At the LDA level, MoNi₂Si₃ (R3m, no. 160) shows a near-Fermi-level density of states (DOS, window half-width ≈ 0.4 eV) of 0.475 states/eV per atom. According to r²SCAN+SOC, the neutral V_Ta defect (12-fold site) in Ta₅Sb₄ (I4/m, no. 87) (periodic cell with 27 atoms) has a near-Fermi-level density of states (DOS, window half-width ≈ 0.4 eV) of 0.426 states/eV per atom. According to r2SCAN, a neutral Ag-on-Pd antisite (next to 2 Ag and 10 Pd) in Pd7Ag (Fm-3m) (32-atom cell) has a near-Fermi-level density of states (DOS, window half-width ≈ 0.4 eV) of 1.267 states/eV per atom. According to r²SCAN+SOC, Nb₅BGe₃ (P6₃/mcm, no. 193) has a near-Fermi-level density of states (DOS, window half-width ≈ 0.4 eV) of 0.461 states/eV per atom. At the r2SCAN level, the Co_Cr defect in Cr₄Fe₅ (I4/mmm, no. 139) (on 1 of 12 sublattice sites) (remark: doubtful) shows a near-Fermi-level density of states (DOS, window half-width ≈ 0.4 eV) of 0.598 states/eV per atom, an electron spin polarization in an energy window around EF of -3.04 %, a net magnetic moment of the simulation cell (spin only) of 37.52 μ_B and a max. atomic spin moment ms of 2.796 μ_B. According to OFR2, the neutral V_Mo defect in Hf₂Mo₃Si (P6₃/mmc, no. 194) (periodic cell with 36 atoms) has a near-Fermi-level density of states (DOS, window half-width ≈ 0.4 eV) of 0.761 states/eV per atom. At the HSEsol level, the neutral Oᵢ defect in CaY₂In₉ (P4/mmm, no. 123) (periodic cell with 24 atoms) shows a near-Fermi-level density of states (DOS, window half-width ≈ 0.4 eV) of 0.360 states/eV per atom. At the HSE06 level, the Mg_Ag defect (next to 6 Ag and 6 Pd) in Pd₄Ag₅ (I4/mmm, no. 139) (on 1 of 15 sublattice sites) (remark: doubtful) shows a near-Fermi-level density of states (DOS, window half-width ≈ 0.4 eV) of 0.224 states/eV per atom.